According to r²SCAN, CuCdGaS3 in Cm has a distance from gallium to the closest atom in its first coordination shell of 2.247 Å and a longest Ga–neighbour distance in the first coordination sphere of 2.362 Å.
At the GGA-PBEsol level, ordered Ba0.75Sr0.25GaSi in P-6m2, no. 187 (-2.25% strain along [0001], no Poisson relaxation) (remark: doubtful) shows a distance from gallium to the closest atom in its first coordination shell of 2.414 Å and a longest Ga–neighbour distance in the first coordination sphere of 2.439 Å.
According to HSE, RbLiGa2S4 in I-4 (remark: doubtful: two programs disagree under PBEsol) has a distance from gallium to the closest atom in its first coordination shell of 2.278 Å.
At the r²SCAN level, ordered Ga1.5Al0.5NP in Cm, no. 8 shows a distance from gallium to the closest atom in its first coordination shell of 1.970 Å and a longest Ga–neighbour distance in the first coordination sphere of 2.319 Å.